1. Ti₃SiO₈ [P4̄3m, cubic]: Boltzmann equation in r2SCAN share of the lattice thermal conductivity that is tunnelling between modes at 300 K by the Boltzmann equation in r2SCAN 26.71 %, ratio of the best direction's lattice thermal conductivity to the worst's at 300 K by the Boltzmann equation in r2SCAN 1.00, lattice thermal conductivity in its worst direction at 300 K by the Boltzmann equation in r2SCAN 3.75 W/(m K), mean width of the phonons, as a share of their frequency, at 300 K by the Boltzmann equation in r2SCAN 4.63 %, mean lattice thermal conductivity at 300 K by the Boltzmann equation in r2SCAN 3.75 W/(m K), mean lattice thermal conductivity in r2SCAN at 300 K in grains of 20 nm 3.12 W/(m K)
2. Ag₂ZnSiTe₄ [I4̄, tetragonal]: r2SCAN+rVV10 lattice thermal conductivity in its best direction at 300 K by the Boltzmann equation in r2SCAN 1.04 W/(m K)